DFT results

Crystal; Symmetry; System; Theory; Remark; Result
monoclinic Sr3V2O8; C2/m, #12; -; GGA-PBEsol; doubtful: it relaxed to a cell whose proportions differ from the given one's by over 8%; heat of formation -2.96 eV atom⁻¹
orthorhombic IrCo5Ni; Cmcm, #63; -; r²SCAN; doubtful; heat of formation 0.00 eV atom⁻¹
orthorhombic LiLa2O3H; Immm, #71; +4.5% shear strain between [100] and [010]; AM05; -; calculated bandgap energy 1.85 eV
tetragonal HfZr4Ag; P4/mmm, #123; -; GGA-PBEsol; without LO-TO splitting; highest phonon wavenumber at q = 0 (without LO–TO splitting) 186 cm⁻¹
rhombohedral Mn2Ti3AlS8; R-3m, #166; -; r²SCAN; -; average volume per atom 19.1 A^3/atom
cubic Be3HgSe4; P-43m, #215; -; LDA; -; calculated bandgap energy 1.75 eV
rhombohedral KBrI6; R-3m, #166; -; DD-RSH-CAM; -; calculated bandgap energy 2.32 eV
tetragonal FeTi2Ga2; P4/mbm, #127; -; GGA-PBEsol; -; magnetization M 0.18 μB per atom